TaC [Fm-3m], freestanding NW (wire axis ∥ [100], D = 0.44 nm), 6-atom Ta3C3 repeat unit, axial transport at 300 K by PBEsol + non-self-consistent spin-orbit coupling on rescaled r2SCAN geometries (remark: not checked against measurements; very sensitive to the Fermi level) → ballistic Landauer conductance 1.16 G₀, ballistic electrical conductance divided by cross-section area 0.607 ×10¹⁵ S/m², ratio of ballistic conductance per cross-sectional area to that of the bulk 0.640, CRTA conductivity divided by the bulk value at identical τ 0.516
Al3Zr [I4/mmm], freestanding NW (wire axis ∥ [100], D = 0.47 nm), D0₂₃ structure, repeat unit Al3Zr (4 atoms), 300 K, transport along the nanowire axis by PBEsol on rescaled r2SCAN geometries (remark: not checked against measurements; functionals differ widely on its moments) → ballistic Landauer conductance 2.97 G₀, ballistic electrical conductance divided by cross-section area 1.34 ×10¹⁵ S/m², ratio of ballistic conductance per cross-sectional area to that of the bulk 3.04, CRTA conductivity divided by the bulk value at identical τ 2.08
HfSi2 [Cmcm], freestanding NW (wire axis ∥ [100], D = 0.82 nm), 12-atom Hf4Si8 repeat unit, axial transport at 300 K by RPBE on rescaled r2SCAN geometries (remark: not checked against measurements; partly reconstructed from the ideal cut) → ballistic Landauer conductance 3.10 G₀, ballistic electrical conductance divided by cross-section area 0.443 ×10¹⁵ S/m², ratio of ballistic conductance per cross-sectional area to that of the bulk 1.17, CRTA conductivity divided by the bulk value at identical τ 0.539
Ni [Fm-3m], freestanding NW (wire axis ∥ [110], D = 0.46 nm), 4 atoms/cell, 300 K, I ∥ wire axis by r2SCAN on rescaled PBEsol geometries (remark: not checked against measurements) → ballistic Landauer conductance 2.53 G₀, ballistic electrical conductance divided by cross-section area 1.14 ×10¹⁵ S/m², ratio of ballistic conductance per cross-sectional area to that of the bulk 0.674, CRTA conductivity divided by the bulk value at identical τ 1.05, relative contribution of the majority spin channel to the total ballistic conductance 59 %
RhSi [Pnma], freestanding NW (wire axis ∥ [001], D = 0.84 nm), 26-atom Rh13Si13 repeat unit, axial transport at 300 K by PBEsol on rescaled r2SCAN geometries (remark: not checked against measurements; partly reconstructed from the ideal cut) → ballistic Landauer conductance 4.07 G₀, ballistic electrical conductance divided by cross-section area 0.571 ×10¹⁵ S/m², ratio of ballistic conductance per cross-sectional area to that of the bulk 2.38, CRTA conductivity divided by the bulk value at identical τ 1.87
HfN [Fm-3m], freestanding NW (wire axis ∥ [111], D = 0.61 nm), 20-atom Hf10N10 repeat unit, axial transport at 300 K by RPBE on rescaled r2SCAN geometries (remark: not checked against measurements; partly reconstructed from the ideal cut; gapped, so only thermal carriers conduct and the value is very unsure; another spin state competes) → ballistic Landauer conductance 0.0255 G₀, ballistic electrical conductance divided by cross-section area 0.0066 ×10¹⁵ S/m², ratio of ballistic conductance per cross-sectional area to that of the bulk 0.0057, CRTA conductivity divided by the bulk value at identical τ 0.0004
Pd2Si [P-62m], free-standing 0.87 nm diameter [2-1-10] nanowire, 27 atoms per repeat, as Pd18Si9, 300 K, current along the wire by PBEsol on rescaled r2SCAN geometries (remark: not checked against measurements; partly reconstructed from the ideal cut; very sensitive to the Fermi level) → ballistic Landauer conductance 3.21 G₀, ballistic electrical conductance divided by cross-section area 0.428 ×10¹⁵ S/m², ratio of ballistic conductance per cross-sectional area to that of the bulk 1.21, CRTA conductivity divided by the bulk value at identical τ 1.02
PdSi [Pnma], free-standing 0.45 nm diameter [100] nanowire, 6 atoms per repeat, as Pd3Si3, 300 K, current along the wire by PBEsol + non-self-consistent spin-orbit coupling on rescaled r2SCAN geometries (remark: not checked against measurements; partly reconstructed from the ideal cut) → ballistic conductance Gb with EF shifted by -0.2 eV 0.730 G₀, ballistic conductance Gb with EF shifted by -0.1 eV 0.0516 G₀, ballistic conductance Gb with EF shifted by +0.1 eV 0.145 G₀, ballistic conductance Gb with EF shifted by +0.2 eV 1.31 G₀
Nb [Im-3m], freestanding NW (wire axis ∥ [100], D = 0.46 nm), 3 atoms/cell, 300 K, I ∥ wire axis by r2SCAN (remark: not checked against measurements; magnetic here, unlike the bulk, perhaps spuriously; functionals differ widely on its moments; another spin state competes) → ballistic Landauer conductance 2.45 G₀, ballistic electrical conductance divided by cross-section area 1.15 ×10¹⁵ S/m², ratio of ballistic conductance per cross-sectional area to that of the bulk 0.600, CRTA conductivity divided by the bulk value at identical τ 0.624, proportion of the ballistic conductance G_bal in the spin channel with the higher transmission 61 %
Re [P63/mmc], freestanding NW (wire axis ∥ [10-10], D = 0.77 nm), 15 atoms/cell, 300 K, I ∥ wire axis by PBEsol on rescaled r2SCAN geometries (remark: not checked against measurements) → ballistic Landauer conductance 3.60 G₀, ballistic electrical conductance divided by cross-section area 0.609 ×10¹⁵ S/m², ratio of ballistic conductance per cross-sectional area to that of the bulk 0.527, CRTA conductivity divided by the bulk value at identical τ 0.247
Cu2Al3 [P-3m1], free-standing 0.99 nm diameter [10-10] nanowire, 38 atoms per repeat, as Al22Cu16, 300 K, current along the wire by RPBE on rescaled r2SCAN geometries (remark: not checked against measurements; run without spin, though it may be magnetic) → ballistic conductance Gb with EF shifted by -0.2 eV 3.15 G₀, ballistic conductance Gb with EF shifted by -0.1 eV 3.79 G₀, ballistic conductance Gb with EF shifted by +0.1 eV 3.40 G₀, ballistic conductance Gb with EF shifted by +0.2 eV 4.39 G₀
TaN [Fm-3m], free-standing 0.42 nm diameter [111] nanowire, 10 atoms per repeat, as Ta5N5, 300 K, current along the wire by PBEsol + non-self-consistent spin-orbit coupling on rescaled r2SCAN geometries (remark: not checked against measurements) → ballistic conductance Gb with EF shifted by -0.2 eV 0.632 G₀, ballistic conductance Gb with EF shifted by -0.1 eV 0.0336 G₀, ballistic conductance Gb with EF shifted by +0.1 eV 0.0214 G₀, ballistic conductance Gb with EF shifted by +0.2 eV 0.510 G₀
AuAl2 [Fm-3m], free-standing 0.96 nm diameter [100] nanowire, 24 atoms per repeat, as Al16Au8, 300 K, current along the wire by PBEsol + non-self-consistent spin-orbit coupling on rescaled r2SCAN geometries (remark: not checked against measurements) → ballistic conductance Gb with EF shifted by -0.2 eV 5.46 G₀, ballistic conductance Gb with EF shifted by -0.1 eV 4.69 G₀, ballistic conductance Gb with EF shifted by +0.1 eV 3.76 G₀, ballistic conductance Gb with EF shifted by +0.2 eV 3.13 G₀
Os2Al3 [I4/mmm], freestanding NW (wire axis ∥ [100], D = 1.06 nm), 20-atom Al12Os8 repeat unit, axial transport at 300 K by PBEsol on rescaled r2SCAN geometries (remark: not checked against measurements; functionals differ widely on its moments) → ballistic conductance Gb with EF shifted by -0.2 eV 8.04 G₀, ballistic conductance Gb with EF shifted by -0.1 eV 8.36 G₀, ballistic conductance Gb with EF shifted by +0.1 eV 8.73 G₀, ballistic conductance Gb with EF shifted by +0.2 eV 7.18 G₀
Al3Hf [I4/mmm], freestanding NW (wire axis ∥ [100], D = 0.81 nm), D022, Al9Hf3 per repeat unit (12 atoms), T = 300 K, conduction along the nanowire axis by PBEsol + non-self-consistent spin-orbit coupling on rescaled r2SCAN geometries (remark: not checked against measurements; functionals differ widely on its moments) → ballistic Landauer conductance 5.00 G₀, ballistic electrical conductance divided by cross-section area 0.746 ×10¹⁵ S/m², ratio of ballistic conductance per cross-sectional area to that of the bulk 1.45, CRTA conductivity divided by the bulk value at identical τ 0.906
OsAl [Pm-3m], freestanding NW (wire axis ∥ [111], D = 0.45 nm), 6-atom Al3Os3 repeat unit, axial transport at 300 K by RPBE on rescaled r2SCAN geometries (remark: not checked against measurements) → ballistic conductance Gb with EF shifted by -0.2 eV 3.98 G₀, ballistic conductance Gb with EF shifted by -0.1 eV 4.00 G₀, ballistic conductance Gb with EF shifted by +0.1 eV 3.99 G₀, ballistic conductance Gb with EF shifted by +0.2 eV 3.89 G₀